Simulation summary

- Br2* ⟶ 2 Br* on TaSi2(10-12) with Si termination: rev-vdW-DF2 (remark: the saddle is mainly another motion than the bond's breaking; a reactant or product has no intact minimum) Br-Br distance in the transition state (breaking bond) 2.67 Å, magnitude of the transition state's imaginary frequency (rigid slab) 12 cm-1, net Bader charge on the adsorbate in the transition state -0.58 e